Calculated properties

r2SCAN+rVV10 gives Ge substituting for Ga (Ge<sub>Ga</sub>) in CrPt<sub>9</sub>Ga<sub>2</sub> in P4/mmm (sublattice concentration 1/8) (remark: doubtful: it includes the strain energy of another functional's geometry) a substitution energy of 0.8 eV.
DFT-r2SCAN gives C substituting for N (C<sub>N</sub>) (next to 2 Ru) in La<sub>2</sub>RuN<sub>3</sub> in Immm (sublattice concentration 1/15) a substitution energy of 1.7 eV.
PET-OMAD-S (machine-learned potential) gives Bi substituting for Tl (Bi<sub>Tl</sub>) in TlTe (thallium monotelluride) in C2/c (sublattice concentration 1/16) a substitution energy of 0.2 eV.
DFT-r2SCAN predicts that Zn substituting for Cu (Zn<sub>Cu</sub>) in Ba<sub>2</sub>RhCu<sub>2</sub> in R-3m (sublattice concentration 1/14) has a substitution energy of -0.4 eV.
DFT-r2SCAN predicts that Sn substituting for Al (3-fold site) in BaSr4InAl5 in P-6m2 (1 in 20) has a substitution energy of -0.9 eV.
DFT-PBEsol gives Cu substituting for Zn (Cu<sub>Zn</sub>) in Rh<sub>2</sub>ZnSn<sub>4</sub> in R-3m (sublattice concentration 1/4) a substitution energy of 0.2 eV.
DFT-HSE06 gives La substituting for Ba (La<sub>Ba</sub>) in Ba<sub>2</sub>Nb<sub>5</sub>O<sub>9</sub> in P4/mmm (sublattice concentration 1/4) a substitution energy of 0.4 eV.
DFT-HSE06 gives Cu substituting for Ag (Cu<sub>Ag</sub>) (next to 8 Ag and 4 Au) in AuAg<sub>2</sub> in Fddd (sublattice concentration 1/16) a substitution energy of 0.2 eV.
DFT-HSE06 predicts that P substituting for O (P<sub>O</sub>) in CaScAsO in Pmma (sublattice concentration 1/8) (remark: doubtful: it includes the strain energy of another functional's geometry) has a substitution energy of 6.9 eV.
DFT-HSE06 gives Cd substituting for Li (Cd<sub>Li</sub>) in Li<sub>2</sub>CuAs in P-3m1 (sublattice concentration 1/36) a substitution energy of 1.8 eV.
r2SCAN+rVV10 gives Pt substituting for Co (Pt<sub>Co</sub>) (site 1 of 2) in Ca<sub>3</sub>Co<sub>2</sub>O<sub>6</sub> in R-3c (sublattice concentration 1/8) a substitution energy of 2.2 eV.
DFT-PBEsol gives Cd substituting for Cu (Cd<sub>Cu</sub>) in CaCuO<sub>2</sub> in P4/mmm (sublattice concentration 1/8) a substitution energy of 0.4 eV.
DFT-PBEsol predicts that Ga substituting for Ge in Ca3PdAl3Ge2 in P31m (1 in 6) has a substitution energy of 0.7 eV.
rMS-RPBEl predicts that Bi substituting for As (Bi<sub>As</sub>) (4-fold site) in Ca<sub>2</sub>MgRh<sub>4</sub>As<sub>3</sub> in P-4m2 (sublattice concentration 1/12) (remark: doubtful: it includes the strain energy of another functional's geometry) has a substitution energy of 0.1 eV.
PET-OMat-S (machine-learned potential) gives W substituting for Sc (W<sub>Sc</sub>) in ScNbC<sub>2</sub> in P6<sub>3</sub>/mmc (sublattice concentration 1/8) a substitution energy of -0.5 eV.
DFT-r2SCAN gives Li substituting for Pd (Li<sub>Pd</sub>) in Nb<sub>2</sub>Pd<sub>4</sub>InGa in Pmmm (sublattice concentration 1/16) a substitution energy of 0.9 eV.
PET-OMat-S (machine-learned potential) gives Ge substituting for Si (Ge<sub>Si</sub>) in cubic barium disilicide (sublattice concentration 1/32) a substitution energy of -0.2 eV.
DFT-HSE06 predicts that Na substituting for Al (Na<sub>Al</sub>) in chalcopyrite copper aluminum ditelluride (sublattice concentration 1/8) (remark: doubtful: it includes the strain energy of another functional's geometry) has a substitution energy of 1.6 eV.
DFT-HSE06 predicts that Fe substituting for Mo (Fe<sub>Mo</sub>) (site 2 of 3) in WMo<sub>3</sub>S<sub>2</sub>Se<sub>6</sub> in Pmm2 (sublattice concentration 1/6) (remark: doubtful: it includes the strain energy of another functional's geometry) has a substitution energy of 3.2 eV.
PET-MAD-S 1.6 (machine-learned potential) gives Te substituting for Se (Te<sub>Se</sub>) (site 2 of 5) in TaSn<sub>4</sub>Se<sub>10</sub> in P-3m1 (sublattice concentration 1/30) (remark: doubtful: it includes the strain energy of another functional's geometry) a substitution energy of 0.6 eV.
N12 predicts that Al substituting for Mn (Al<sub>Mn</sub>) in Mg<sub>3</sub>MnO<sub>4</sub> in Cmmm (sublattice concentration 1/8) (remark: doubtful: it includes the strain energy of another functional's geometry) has a substitution energy of -1.8 eV.
SevenNet-0 (machine-learned potential) gives O substituting for N (site 5 of 6) in HfZr4NbN6 in P3m1 (1 in 18) a substitution energy of -1.1 eV.
DFT-PBEsol gives Nb substituting for Zr (next to 4 Hf, 4 Zn and 4 Zr) in HfZr4Zn3 in P4/mmm (1 in 16) (remark: doubtful: it relaxed to a cell whose proportions differ from the given one's by over 8%) a substitution energy of 0.6 eV.
DFT-PBEsol predicts that Sn substituting for vanadium (Sn<sub>V</sub>) in VW<sub>2</sub> in I4/mmm (sublattice concentration 1/9) has a substitution energy of 2.3 eV.